Simulation summary

gallium(III) phosphide (GaP), Cd–N complex (CdGa–NP), charge -1, atom: Cd with 1 N at 2.31 Å and 3 P at 2.53 Å, part of the defect by r2SCAN ΔSCF (remark: such values missed their lab check, which had only other elements; one k-point can split like atoms by about 0.3 eV) => ΔE_B(Cd 3d) relative to Cd_Ga (q = -1) 0.17 eV, initial-state contribution to the Cd 3d core-level shift relative to substitutional Cd on the Ga site in charge state -1 -0.01 eV, final-state component of the Cd 3d CLS (vs. Cd_Ga with q = -1) 0.18 eV
zinc-blende CdTe in F-43m, Zn on Cd's site, charge 0, atom: Cd with 4 Te at 2.84 to 2.85 Å, 4.6 Å from the defect by r2SCAN ΔSCF (remark: such values missed their lab check, which had only other elements) => binding-energy shift of the Cd 3d photoemission peak from its position in the defect-free material 0.01 eV, initial-state contribution to the Cd 3d core-level shift relative to the perfect crystal 0.00 eV, final-state contribution to the Cd 3d core-level shift relative to the perfect crystal 0.01 eV